Computed values

cubic BN, temperature: 620, grain: 20 / DFT-r2SCAN / κL along the highest-κ direction at 620 K (r2SCAN, BTE) 417.34 W/(m·K) / directionally averaged lattice thermal conductivity κl at 620 K for a monoisotopic composition (Peierls–Boltzmann equation, r2SCAN) 626.43 W/(m·K) / Γ_4ph/Γ_total of heat-carrying phonons at 620 K (r2SCAN, BTE) 6.0 % / thermal-conductivity-weighted median phonon mean free path at 620 K from r2SCAN BTE calculations 62.4 nm / lattice thermal conductivity along the a axis at 620 K from the Boltzmann transport equation with r2SCAN 417.34 W/(m·K) / κL along b at 620 K (r2SCAN, phonon BTE) 417.34 W/(m·K)